Calculated properties

With r2SCAN, we obtain for InGa2BP4 (R3m) a formation energy per atom of -0.21 eV per atom. Calculations on Y3Ru2Zn4 (C2/m) with r2SCAN yield a formation energy per atom of -0.35 eV per atom. With HSE06, we obtain for CdGa2SiAs4 (I-42m) a formation energy per atom of -0.33 eV per atom. With LDA, we obtain for InSbO4 (Cmmm) a formation energy per atom of -1.67 eV per atom. With r2SCAN+D3(BJ), we obtain for Mg3La2LuN3O3 (C2/m) a formation energy per atom of -2.17 eV per atom. With r2SCAN, we obtain for In5P2Sb3 (Immm) a formation energy per atom of -0.03 eV per atom. Calculations on TaNb2WTe8 (Imm2) with LDA (remark: doubtful: it includes the strain energy of another functional's geometry) yield a formation energy per atom of -0.26 eV per atom. With r2SCAN+D3(BJ), we obtain for W3S4Se2 (P3m1) a formation energy per atom of -0.84 eV per atom. With HSE06, we obtain for LaAuTe2 (R-3m) (remark: doubtful: it includes the strain energy of another functional's geometry) a formation energy per atom of -0.94 eV per atom. With GAM, we obtain for CaSiSe3 (Pm-3m) a formation energy per atom of -0.24 eV per atom. With SevenNet-0 (machine-learned potential), we obtain for Ag2HgGeSe4 (Pmn21) a formation energy per atom of -0.23 eV per atom. Calculations on ordered In0.5Al0.25Ga0.25Se (P1) with r2SCAN (remark: doubtful: it includes the strain energy of another functional's geometry) yield a formation energy per atom of -0.67 eV per atom. With PBEsol, we obtain for Ta4Pd4AgAu3 (C2) a formation energy per atom of -0.30 eV per atom. Calculations on Ni3PdRu4Bi8 (P-3m1) with PET-OMat-S (machine-learned potential) yield a formation energy per atom of 0.16 eV per atom. With SevenNet-l3i5+D3(BJ) (machine-learned potential), we obtain for Y2ScInO6 (R-3) a formation energy per atom of -3.05 eV per atom. Calculations on Ca2IrInO6 (C2/m) with r2SCAN yield a formation energy per atom of -2.07 eV per atom.